Computed values

As₂Zr in Pnma, no. 62 by r2SCAN → Im ε_inter at ħω = 0.5 eV 28, Im ε_inter at ħω = 0.75 eV 32, Im ε_inter at ħω = 1 eV 32, Im ε_inter at ħω = 1.25 eV 23, Im ε_inter at ħω = 1.5 eV 21, Im ε_inter at ħω = 2 eV 20
AsCrFe in P6̄2m, no. 189 by r2SCAN → Im ε_inter at ħω = 3 eV 14, Im ε_inter at ħω = 5 eV 9.9
La3Si5 in Cmcm by r2SCAN → Im ε_inter at ħω = 0.5 eV 67, Im ε_inter at ħω = 0.75 eV 38, Im ε_inter at ħω = 1 eV 28, Im ε_inter at ħω = 1.25 eV 24, Im ε_inter at ħω = 1.5 eV 20, Im ε_inter at ħω = 2 eV 15
Al₄Rh₃Ru in Pmmm, no. 47 by r2SCAN → Im ε_inter at ħω = 3 eV 12, Im ε_inter at ħω = 5 eV 5.3